| crystal | symmetry | case | functional | result |
|---|---|---|---|---|
| Ba2LaW2N6 | I4/mmm | - | r2SCAN meta-GGA | shear modulus 66 GPa; Young's modulus 171 GPa |
| HfZnGa5P7(1 0 1) | C222 | - | r2SCAN meta-GGA | surface energy 0.92 J/m2 |
| Ta2Be17 | R-3m | (12-32) surface | r2SCAN meta-GGA | surface energy 2.79 J/m2 |
| LiTa3Os4 | P4/mmm | - | r2SCAN meta-GGA | shear modulus 143 GPa; Young's modulus 365 GPa |